formula & system & functional & remark & result \\
\hline
amorphous indium gallium zinc oxide with an atomic ratio of In:Ga:Zn = 1:3:6 & O atom (bonded to 2 Ga and 1 Zn; 3.45 Å from the defect) at interstitial H (charge -1; as H on metal; nearest metals Zn at 1.6 Å, In at 2.2 Å, Zn at 2.6 Å, Ga at 2.7 Å and Ga at 3.1 Å) & HSE06 on r2SCAN geometries & such values missed their lab check; a learned potential made the glass; usually not the lowest form at this charge; includes a lasting rearrangement of the glass & quadrupole coupling C_Q of ¹⁷O 4.87 MHz \\
amorphous oxide of In and Ga in the atomic ratio 2:1 & O atom (bonded to 3 In and 1 Ga; 2.65 Å from the defect) at interstitial H (charge +1; as a hydroxyl; nearest metals In at 2.5 Å, In at 2.5 Å, In at 2.8 Å, In at 3.0 Å and In at 3.1 Å) & HSE06 on r2SCAN geometries & such values missed their lab check; a learned potential made the glass & quadrupole coupling C_Q of ¹⁷O 2.55 MHz \\
amorphous In-Ga-Zn oxide (In:Ga:Zn = 1:2:1) & O atom (bonded to 1 In, 1 Ga and 1 Zn; 2.55 Å from the defect) at interstitial H (charge -1; as a hydroxyl; nearest metals In at 2.5 Å, Zn at 2.6 Å, In at 2.7 Å, In at 2.7 Å and Zn at 2.8 Å) & r²SCAN & such values missed their lab check; a learned potential made the glass; it may ionize in a larger cell; metals trap two of the electrons, and in HSE06 such forms are almost never as stable as charge +1; includes a lasting rearrangement of the glass; the sign means little, as η is near 1 & quadrupole coupling C_Q of ¹⁷O 3.78 MHz; field-gradient asymmetry η 0.93 \\
amorphous oxide of Ga and Zn in the atomic ratio 5:1 & O atom (bonded to 2 Ga and 1 Zn; 2.78 Å from the defect) at an O vacancy with one H 2.2 Å away (charge -1; as H on metal; the missing O was bonded to 2 Ga and 1 Zn; the metals nearest to the vacant site are Ga at 1.4 Å, Ga at 1.6 Å, Zn at 2.4 Å, Ga at 2.7 Å and Zn at 3.1 Å) & HSE06 on r2SCAN geometries & such values missed their lab check; a learned potential made the glass; metals trap two of the electrons & quadrupole coupling C_Q of ¹⁷O 6.05 MHz \\
amorphous oxide of In and Ga in the atomic ratio 1:1 & O atom (bonded to 1 In and 2 Ga; 3.22 Å from the defect) at interstitial H (charge -1; as H on metal; nearest metals In at 1.8 Å, Ga at 2.9 Å, Ga at 3.0 Å, Ga at 3.2 Å and Ga at 3.3 Å) & LAK on r2SCAN geometries & such values missed their lab check; a learned potential made the glass; usually not the lowest form at this charge & quadrupole coupling C_Q of ¹⁷O -5.67 MHz \\
amorphous In-Ga oxide (In:Ga = 1:2) & O atom (bonded to 2 In and 2 Ga at 1.96 to 2.42 Å), defect-free, quenched sample 8 & r2SCAN with semicore states & such values missed their lab check; a learned potential made the glass & quadrupole coupling C_Q of ¹⁷O 2.97 MHz \\
amorphous indium gallium zinc oxide with an atomic ratio of In:Ga:Zn = 3:2:1 & O atom (of a hydroxyl; neighbours Ga at 1.99 Å (which has 5 O), Ga at 2.04 Å (6 O); H at 0.984 Å; 0.98 Å from the defect) at interstitial H (charge -1; as a hydroxyl; nearest metals Zn at 2.4 Å, Ga at 2.4 Å, Ga at 2.5 Å, Ga at 2.7 Å and In at 2.9 Å) & LAK on r2SCAN geometries & such values missed their lab check; a learned potential made the glass; metals trap two of the electrons, and in HSE06 such forms are almost never as stable as charge +1; includes a lasting rearrangement of the glass & quadrupole coupling C_Q of ¹⁷O -5.80 MHz; field-gradient asymmetry η 0.45 \\
amorphous indium gallium zinc oxide with an atomic ratio of In:Ga:Zn = 5:1:3 & O atom (bonded to 2 Ga and 2 Zn at 1.88 to 2.04 Å), quenched structure 6, no defects & LAK on r2SCAN geometries & such values missed their lab check; a learned potential made the glass & quadrupole coupling C_Q of ¹⁷O 1.57 MHz \\
amorphous oxide of In and Zn in the atomic ratio 2:1 & O atom (bonded to 3 In and 1 Zn; 3.60 Å from the defect) at interstitial H (charge -1; as a hydroxyl; nearest metals Zn at 2.5 Å, Zn at 2.6 Å, In at 2.7 Å, In at 2.8 Å and In at 2.9 Å) & HSE06 on r2SCAN geometries & such values missed their lab check; a learned potential made the glass; metals trap two of the electrons, and in HSE06 such forms are almost never as stable as charge +1; includes a lasting rearrangement of the glass & quadrupole coupling C_Q of ¹⁷O 2.41 MHz \\
a-InGaZnO$_{4}$ obtained at a quenching rate of 3 K ps⁻¹ & O atom (bonded to 1 In and 2 Ga; to 2 In and 2 Ga without the defect; 3.39 Å from the defect) at interstitial H (charge -1; as a hydroxyl; nearest metals Ga at 2.4 Å, Zn at 2.4 Å, In at 2.5 Å, In at 2.8 Å and Ga at 3.3 Å) & LAK on r2SCAN geometries & such values missed their lab check; a learned potential made the glass; it may ionize in a larger cell; metals trap two of the electrons, and in HSE06 such forms are almost never as stable as charge +1; includes a lasting rearrangement of the glass & quadrupole coupling C_Q of ¹⁷O 4.89 MHz \\
amorphous In2O3 & O atom (bonded to 4 In; 3.16 Å from the defect) at interstitial H (charge -1; as H on metal; nearest metals In at 1.9 Å, In at 2.7 Å, In at 2.9 Å, In at 3.1 Å and In at 3.2 Å) & r²SCAN & such values missed their lab check; a learned potential made the glass; usually not the lowest form at this charge & quadrupole coupling C_Q of ¹⁷O 2.08 MHz; field-gradient asymmetry η 0.67 \\
amorphous indium gallium zinc oxide with an atomic ratio of In:Ga:Zn = 4:1:1 & O atom (bonded to 1 In, 1 Ga and 1 Zn; 3.92 Å from the defect) at an O vacancy (charge 0; the missing O was bonded to 2 In, 1 Ga and 1 Zn; nearest metals Zn at 1.7 Å, Ga at 2.0 Å, In at 2.4 Å, In at 2.6 Å and Ga at 3.2 Å) & r²SCAN & such values missed their lab check; a learned potential made the glass & quadrupole coupling C_Q of ¹⁷O 4.85 MHz; field-gradient asymmetry η 0.65 \\